[RPBE ΔSCF on r2SCAN+rVV10 geometries] clean Al(111) surface, N atom (bonded to 2 C and Hf, and to Al of the surface; one of 2 alike) of intact adsorbed Hf(NEtMe)4, θ = 0.69 nm⁻² (remark: its lab check passed, but had no case like this): N 1s binding energy (referenced to the Fermi level, calibrated to one measured line) = 398.69 eV
[PBEsol ΔSCF on r2SCAN+rVV10 geometries] α-cristobalite SiO2(101) with 4.9 single silanols per nm², N atom (in C4H12N2P; bonded to 2 C and P; one of 2 alike) of the adsorbed product of the step O-H* + P(NMe2)3 → O-P(NMe2)2* + HNMe2, coverage 0.61 per nm² (remark: its lab check passed, but had no case like this; the product may have lower forms): N 1s core ionization energy (relative to the vacuum level of the surface with no adsorbate, calibrated using one experimental peak) = 404.81 eV
[HSE06 ΔSCF on r2SCAN+rVV10 geometries] (0001) surface of β-Si3N4 with NH2 and NH coverages of 6.0 and 6.0 nm⁻², surface N atom (bonded to 2 H and Si, and to Hf of the adsorbate; donating an H bond to N; level with the adsorbate-free surface's top heavy atom; one of 2 alike) beside the adsorbed product of the step Hf-N-H* + TiCl4 → Hf-N-TiCl3* + HCl (earlier: HfCl4 binds at N-H and loses Cl as HCl, then NH3 replaces the grafted group's Cl with NH2, releasing HCl (three times)), θ = 0.67 nm⁻² (remark: its lab check passed, but had no case like this; the product may have lower forms): N 1s core ionization energy (relative to the vacuum level of the surface with no adsorbate, calibrated using one experimental peak) = 402.26 eV, N 1s relative binding energy (substrate line set to zero) = 1.82 eV
[PBEsol ΔSCF on r2SCAN+rVV10 geometries] bare anatase TiO2(101), N atom (bonded to 2 H and N; donating 2 H bonds to O) of intact adsorbed N2H4, coverage 0.86 per nm²: N 1s core ionization energy (relative to the vacuum level of the surface with no adsorbate, calibrated using one experimental peak) = 405.04 eV
[HSE06 ΔSCF on r2SCAN+rVV10 geometries] Si(100)-(2×1) with the dangling bond of every dimer atom saturated by one F, N atom (bonded to 2 C and Sn; one of 3 alike) of intact adsorbed Sn(NMe2)4, θ = 0.85 nm⁻² (remark: its lab check passed, but had no case like this; at best metastable, as a reacted form is lower): N 1s core ionization energy (relative to the vacuum level of the surface with no adsorbate, calibrated using one experimental peak) = 404.51 eV
[PBEsol ΔSCF on r2SCAN+rVV10 geometries] adsorbate-free cubic-phase TaN(100) with structural distortion, surface N atom (bonded to 2 Ta, and to C of the adsorbate; 0.7 Å above the adsorbate-free surface's top heavy atom) beside intact adsorbed CO2, θ = 0.65 nm⁻² (remark: its lab check passed, but had no case like this; the thin slab distorts; the surface is metastable, as it has a lower form; the slab is probably too thin, so it may be 0.4 eV off; a bond of the surface opens): N 1s binding energy (referenced to the Fermi level, calibrated to one measured line) = 397.31 eV, N 1s relative binding energy (substrate line set to zero) = -1.33 eV
[HSE06 ΔSCF on r2SCAN+rVV10 geometries] hydroxyl-covered (0001) face of alpha-Al2O3 bearing 15.3 bridged OH groups per square nanometre, N atom (in a molecule with no bond to the surface; bonded to 2 C and Ta; N-C 1.44 to 1.45 Å, N-Ta 2.03 Å; one of 4 alike) of intact adsorbed Ta(NMe2)5, θ = 0.73 nm⁻² (remark: its lab check passed, but had no case like this): N 1s core ionization energy (relative to the vacuum level of the surface with no adsorbate, calibrated using one experimental peak) = 402.05 eV
[r2SCAN ΔSCF on r2SCAN+rVV10 geometries] hydroxylated bixbyite In2O3(111), with 3.4 bridging OH per nm², N atom (in C4H13N2OSn; bonded to 2 C and Sn, and to In of the surface) of the adsorbed product of the step O-Sn(NMe2)3* + H2O → O-Sn(NMe2)2(OH)* + HNMe2 (earlier: Sn(NMe2)4 binds at O-H and loses NMe2 as HNMe2), coverage 0.56 per nm² (remark: its lab check passed, but had no case like this; the product may have lower forms): N 1s core ionization energy (relative to the vacuum level of the surface with no adsorbate, calibrated using one experimental peak) = 402.57 eV
[PBEsol ΔSCF on r2SCAN+rVV10 geometries] clean Ru(0001) surface, N atom (bonded to 2 H and C, and to Ru of the surface) of intact adsorbed (3-aminopropyl)triethoxysilane, θ = 0.63 nm⁻² (remark: its lab check passed, but had no case like this): N 1s binding energy (referenced to the Fermi level, calibrated to one measured line) = 399.75 eV
[HSE06 ΔSCF on r2SCAN+rVV10 geometries] Si0.5Ge0.5(100) with all dimers as OH–Si–Ge–H, alternating in orientation along the row, N atom (bonded to 2 C and Hf; one of 3 alike) of intact adsorbed Hf(NMe2)4, θ = 0.82 nm⁻² (remark: its lab check passed, but had no case like this; one random arrangement of the alloy; at best metastable, as a reacted form is lower): N 1s core ionization energy (relative to the vacuum level of the surface with no adsorbate, calibrated using one experimental peak) = 402.39 eV